Computed values

Calculations on AgIn3K2Se6 (#15) with r2SCAN+rVV10 yield a density-of-states mass of the electrons of 0.21 mₑ, an electron mass in the lightest direction of 0.20 mₑ, an electron mass in the heaviest direction of 0.25 mₑ, an electrons' distance to the next band at their edge of 0.72 eV, a density-of-states mass of the holes of 3.79 mₑ and a hole mass in the lightest direction of 0.86 mₑ.

Calculations on GeI2La2 (#166) with r2SCAN+D4 yield a density-of-states mass of the electrons of 2.53 mₑ, an electrons' least distance to the next band, among the states near their edge of 1.53 eV, an electron mass in the lightest direction of 0.34 mₑ, an electron mass in the heaviest direction of 40.14 mₑ, an electrons' distance to the next band at their edge of 1.62 eV and a density-of-states mass of the holes of 6.98 mₑ.

Calculations on CdS4Tl2Zr (#15) with DFT (r2SCAN) yield a density-of-states mass of the electrons of 1.22 mₑ, an electron mass in the lightest direction of 0.40 mₑ, an electron mass in the heaviest direction of 3.31 mₑ, an electrons' distance to the next band at their edge of 0.55 eV, a density-of-states mass of the holes of 0.44 mₑ and a hole mass in the lightest direction of 0.18 mₑ.

With DFT (r2SCAN), we obtain for AsBiCd2O6 (#36) a density-of-states mass of the electrons of 1.16 mₑ, an electron mass in the lightest direction of 0.53 mₑ, an electron mass in the heaviest direction of 2.36 mₑ, an electrons' distance to the next band at their edge of 1.46 eV, a density-of-states mass of the holes of 7.76 mₑ and a hole mass in the lightest direction of 1.73 mₑ.